β-Si3N4(0001) with 6.0 NH2 and 6.0 NH per nm², etch step (*N)2(*NH)Si(CF3) + HCl(g) → (*N)2(*NH)SiCl + CHF3(g) (HCl replacing CF3), 1.50 nm² cell; RPBE//r²SCAN+rVV10 (remark: r2SCAN+rVV10 missed its lab check on barriers; a higher saddle may lie on the way; a proton is already shared or passed in the adsorbed state); E_a (from the adsorbed state): 2.69 eV
reaction CoCp2(g) + 2 SiH4(g) → CoSi2(s) + 2 CpH(g) + 3 H2(g); rev-vdW-DF2 (remark: this method missed its lab check, putting depositions too far uphill); reaction energy (electronic): -2.17 eV; ΔG_rxn (200 °C, each gas at 1 bar): -3.16 eV; ΔG_rxn (300 °C, each gas at 1 bar): -3.38 eV; ΔG_rxn (400 °C, each gas at 1 bar): -3.59 eV